Simulation summary

CaPdSi (No. 14), element: H; r2SCAN meta-GGA; mean hydrogen binding energy at interstitial sites 0.02 eV; volumetric swelling on hydrogen uptake 0.1 %; inserted H per f.u. 1